compound & functional & shortest Sb-H distance, centre to ligand [angstrom] & d_max(Sb-H), center to ligand [angstrom] & Sb-N bond distance, center to ligand [angstrom] & IAO atomic charge at the Sb centre [e] & Bader partial charge on the Sb centre [e] \\
\hline
gaseous SbH2(NMe2) & PBE0-D3(BJ) & 1.712 & 1.731 & 2.033 & 0.58 & 1.20 \\